Computed values

[r²SCAN with spin–orbit coupling] HgGeS (P3m1), electrons (remark: The undoped crystal's own electrons and holes change the coefficient by 10 μV/K or more up to 10¹⁹ per cm³ at 900 K, and the second set's often at heavier doping and lower temperature too. Those values hang on the gap, and on giving electrons and holes the same relaxation time. r2SCAN usually makes a gap too narrow. HSE06 gives these bands a gap of 0.94 eV): Seebeck coefficient at 900 K and a carrier concentration of 1e+18 cm⁻³ = -302 uV/K, Seebeck coefficient at 900 K and a carrier concentration of 1e+19 cm⁻³ = -372 uV/K, Seebeck coefficient at 900 K and a carrier concentration of 1e+20 cm⁻³ = -197 uV/K, Seebeck coefficient at 900 K and a carrier concentration of 1e+21 cm⁻³ = -81 uV/K
[r2SCAN] MoW3 (P4/mmm): λep = 0.30, partial λ of the lowest three phonon branches relative to λ_tot = 25 %, SC transition temperature (Tc) = 0.00 K, anisotropic Tc = 0.00 K, Sommerfeld constant γ including the electron-phonon factor (1 + λ) = 5.1 mJ/(K² mol of formula units), N(EF) for both spins = 0.42 per eV per atom
[r2SCAN] PdPt4S8 (R-3m), at 300 K (remark: metallic, and in good metals electrons carry most of the heat; the lattice part leaves out scattering by electrons, so may be too high): lattice thermal conductivity κL = 2.5 W/(m·K), phonon thermal conductivity of the isotopically pure crystal = 2.5 W/(m·K), lattice thermal conductivity κL for 100 nm grains = 2.0 W/(m·K), phononic thermal diffusivity = 1.3 mm²/s, CV/V = 1.89 MJ/(m³ K), mode-heat-capacity-weighted average anharmonic linewidth as a percentage of frequency = 3.4
[HSE06 with spin–orbit coupling] CdCu2GeTeSe3 (Cm), electrons: highest power factor normalised by the relaxation time at 300 K = 2.5 ×10¹⁰ W/(m K² s), highest power factor normalised by the relaxation time at 600 K = 9.0 ×10¹⁰ W/(m K² s), highest power factor normalised by the relaxation time at 900 K = 18 ×10¹⁰ W/(m K² s)